{"formula": "Ga2Al4PAs5", "sg": "P3m1", "xc": "DFT-r2SCAN", "theoretical energy band gap [eV]": 1.54}
{"formula": "SrZrO3", "sg": "Pnma", "xc": "DFT-PBE", "theoretical energy band gap [eV]": 3.79}
{"formula": "InGaAl2N4 (indium gallium aluminum nitride)", "sg": "P-42m", "case": "uniaxially strained by -1.6% along [001]", "xc": "HSE06@PBE", "theoretical energy band gap [eV]": 3.17}
{"formula": "gamma-P3N5", "sg": "Imm2", "case": "-3.6% biaxial strain in the (001) plane, other dimensions held", "xc": "HSE06@PBE", "theoretical energy band gap [eV]": 4.05, "expt.": "P3N5 (amorphous): optical gap 5.1 eV (film, approximate value)"}